DFT results

RPBE run on LaNaO₁₂Sr₂Ti₄ (P-42m) finished: calculated smallest direct gap = 1.838 eV
B3LYP run on O₄SiSn (C222₁) finished: calculated band gap = 4.9 eV
PBEsol run on ZrSe2 (Pca21) finished: energy relative to the P21/c structure = 36.09 meV/atom
PBEsol run on Fe3Co4Pt (Cmmm), -2.4% uniaxial strain along [001] finished: calculated band gap = 0.0 eV
PET-MAD-S 1.6 (machine-learned potential) run on Nb3Ga (Pm-3m) finished: formation energy = -0.2 eV per atom
PBEsol run on NbO₈RuV₂ (Cmmm) finished: volume = 10 Å³ per atom
r2SCAN run on Hf₂S₂Se₄Zr, two-dimensional crystal, +2.25% in-plane uniaxial strain perpendicular to the shortest lattice vector, other dimensions fixed (remark: doubtful) finished: ionization energy = 6.1 eV
revPBE run on NbO₈TiV₂ (Cmmm) finished: magnetic moment = 0.2 μB per atom